DFT results

rhombohedral ordered In₀.₂Ga₀.₈Sb [R3m, rhombohedral], under an applied pressure of 6 GPa by PET-OMAD-S (machine-learned potential) (remark: without LO-TO splitting) → highest zone-center phonon 242 cm⁻¹
tetragonal TiPtHg [P4/nmm, tetragonal], sheared by +3.6% between the [100] and [001] axes by LDA (VWN) → density of states within about 0.2 eV of the Fermi level 0.915 states/eV per atom
tetragonal RhNi₂Co₃ [P4/mmm, tetragonal] by HSE06 (remark: doubtful: it relaxed to a cell whose proportions differ from the given one's by over 8%) → lowest optical phonon at the zone centre (negative if imaginary) 105.4 cm⁻¹
MgHfZn [I4mm] by PET-OMat-S (machine-learned potential) → bulk modulus 72 GPa
half-Heusler LiAlGe, same cell size and shape as LiAlSi by r2SCAN → computed smallest direct gap 2.186 eV
monoclinic SOI₂ [P2₁/m, monoclinic] by rVV10 (remark: without LO-TO splitting) → highest zone-center phonon 1108 cm⁻¹
tetragonal LaPtNAs [P4/nmm, tetragonal] by BEEF-vdW → formation energy -0.73 eV per atom
orthorhombic Cd₂Hg₂SeTe₃ [Pmm2, orthorhombic] by PBEsol → formation energy -0.29 eV per atom